Computed values

When a ZrS2-supported HfSSe layer (S-Hf-Se upward) in AbC BaC registry (stacking listed bottom to top, anions in uppercase, layers strained to a common in-plane lattice constant) is calculated with r²SCAN+rVV10 (remark: not checked against measurements), the energy referenced to the AbC AcB stacking order is 1.09 meV per unit cell, the d_int (distance between the layers' facing atomic planes) is 3.084 angstrom, the Δφ (electrostatic potential in vacuum, above minus below) is -52.1 mV, the rigid-layer shear (C) mode frequency is 14.4 1/cm, the rigid-layer breathing mode frequency is 33.7 1/cm and the Δne transferred from the lower to the upper layer is -0.07 ×10¹² cm⁻². We ran LC-ωPBE-D3(BJ)/SMD//B3LYP-D4 on the solution-phase Si-Si bond oxidation of Si(SiH3)F2-SiH3 (Si cluster model, oxidizer: H2O2, solvent: water) (c(etchant) = 1 mol dm⁻³, one-step oxidation, no extra explicit water molecules) (remark: this method missed its lab check; a closed shell was kept, though an open one is lower) and found that its Gibbs free energy barrier at 25 °C (largest rise from the reactants or any preceding minimum) is 165.8 kJ mol⁻¹ and its log10 of the pseudo-first-order Eyring rate constant per bond in s⁻¹ at 25 °C and 1 mol/L etchant is -16.3. We ran rev-vdW-DF2 on CCF3/Rh(100) (remark: this method missed its lab check) and found that its energy of formation from CH4(g), HF(g) and H2(g) is 2.67 eV. We ran DFT (PBEsol) on the P–N complex (P_Se–N_Se) in 2H-WSe2 (2H polytype, at the measured lattice, charge 0, C1 symmetry, local vibrational mode: the highest of 7) and found that its vibrational frequency in the harmonic approximation is 608 1/cm. When the reaction Si3H8* → SiH3SiH2SiH2* + H* on Co/Si-terminated CoSi(100) precovered with 1.9 (Cp) per nm² (1.56 nm² cell) is calculated with optB88-vdW//rev-vdW-DF2 (remark: the same calculation in rev-vdW-DF2 missed its lab check on clean surfaces' barriers), the transition-state energy referenced to the vapor-phase reactant is -2.53 eV. We ran DFT (r2SCAN) on an added Zr atom in a-TiB2 (starting positions at the largest voids, after relaxation, mean over sites) (remark: not checked against measurements; a learned potential made the glass; the glass settled further at some sites; an estimate, as the glass settled further at some sites) and found that its heat of solution relative to bulk Zr is -1.38 eV. We ran harmonic transition-state theory on optB88-vdW//rev-vdW-DF2 on the surface reaction Mo(C6H6)2* → Mo(C6H6)* + C6H6* on tetragonal MoSi2(110) (Mo/Si termination) (remark: the same calculation in rev-vdW-DF2 missed its lab check on barriers; DFT didn't follow the whole path) and found that its 200 °C forward rate constant, log10(k/s⁻¹) is -0.5, its 300 °C forward rate constant, log10(k/s⁻¹) is 1.8, its 400 °C forward rate constant, log10(k/s⁻¹) is 3.4, its common logarithm of the rate constant of the back reaction in s⁻¹ per site, at 300 °C and unit coverages is -16.4 and its log10 γ at 300 °C, γ = reaction probability per gas-surface collision is -6.3. When the reaction N2H4* → NH2NH* + H* on Ru(10-15) precovered with 1.8 PhEt per nm² (1.69 nm² cell, PhEt: ethylbenzene) is calculated with rev-vdW-DF2, the nitrogen-hydrogen distance in the activated complex (bond being broken) is 1.49 angstrom, the magnitude of the imaginary vibrational wavenumber at the saddle point, slab kept rigid is 1178 1/cm, the q_ads(TS), net Bader charge is -0.20 e and the ΔE_ZPE‡ for the forward reaction is -0.24 eV. When a knocked-on oxygen atom in HfO2 (monoclinic baddeleyite, a < b < c, β = 99°, PKA coordinated by 3 Hf, 192-atom supercell at 0 K, recoil direction about 3° from [010] and 40° from the direction to a bonded neighbor, impact parameter 1.2 Å to the O atom 2.5 Å ahead, single trajectory at a PKA energy of 22.6 eV) is calculated with HSE06 on r²SCAN geometries (remark: not checked against measurements), the stored energy E_stored of the displacement damage after structural relaxation is 5.12 eV. When a Ga atom (bonded to 4 O at 1.79 to 1.92 Å) in amorphous In-Ga-Zn oxide (In:Ga:Zn = 5:1:6) (defect-free, quenched sample 6) is calculated with HSE06 on r²SCAN geometries (remark: such values missed their lab check; a learned potential made the glass), the C_Q(⁷¹Ga) is 20.3 MHz. When Al(CH3)(ads) on RuAl(110) with Al/Ru termination is calculated with rev-vdW-DF2, the shortest Al–Ru bond length between adsorbate and surface is 2.47 angstrom, the nearest-neighbor distance from adsorbate Al to surface Al is 2.85 angstrom, the Al-C bond length of the adsorbed species is 1.96 angstrom and the C-H bond length of the adsorbed species is 1.10 angstrom. When the H–Si complex (H_i–Si_In) in zinc-blende InP (space group F-43m, no. 216) (charge 0, C3v symmetry, local vibrational mode: the 2nd highest of 7, a bend or wag of H across its bond to Si, 2-fold degenerate) is calculated with RPBE at r²SCAN's lattice, the harmonic mode frequency ω (64-site supercell, Brillouin zone sampled at one point) is 882 1/cm. When a surface O atom (bonded to Mo of the adsorbate; 3.0 Å above the adsorbate-free surface's top heavy atom) beside reacted MoF6 (split into F5MoO (with O from the slab, on In) and F (on In)) on bixbyite-phase In2O3 (111) surface after fluorination (3.4 × 10¹⁴ bridging F atoms/cm²) (adsorbate coverage of 0.56 per nm²) is calculated with r²SCAN on r²SCAN+rVV10 geometries (remark: other products may be lower), the ground-state QTAIM charge of O is -0.67 e. When an O atom (bonded to 1 Ga and 3 Zn; 3.57 Å from the defect) at an O vacancy holding one H (charge -1; as H on metal; the missing O was bonded to 1 Ga and 3 Zn; nearest metals Zn at 1.7 Å, Zn at 1.9 Å, Ga at 2.2 Å, Zn at 2.6 Å and Ga at 3.2 Å) in amorphous GaZnO_x (Ga/Zn = 1/1) is calculated with HSE06 on r²SCAN geometries (remark: such values missed their lab check; a learned potential made the glass; metals trap two of the electrons), the ¹⁷O quadrupole coupling C_Q (eQV_zz/h) is 4.34 MHz. When a Zn atom (bonded to 5 O; 2.48 Å from the defect) at two interstitial H from a split H2 (charge 0; as one H on metal and a hydroxyl; the metals nearest to either H are Zn at 1.6 Å, Zn at 2.4 Å, Zn at 2.4 Å, Zn at 2.5 Å and In at 2.6 Å) in amorphous In-Zn oxide (In:Zn = 1:2) is calculated with DFT (r2SCAN) (remark: not checked against measurements; a learned potential made the glass; with the core hole its sign may differ), the ΔEB(Zn 1s, initial state) with respect to the pristine-film Zn average is 0.07 eV and the Zn 1s binding energy shift in the initial-state approximation, relative to the same atom without the defect is 0.05 eV. We ran HSE06 on r²SCAN geometries on an added Ir atom in a-SnO2 (Fermi level at the middle of the band gap) (remark: not checked against measurements; a learned potential made the glass; no lower charge was tried; the cell was lower at charge 0, +1, +2 and +3, which isn't counted; charge or spin leaves the guest in some cells; an electronic state is unsure) and found that its equilibrium charge state is -1 e.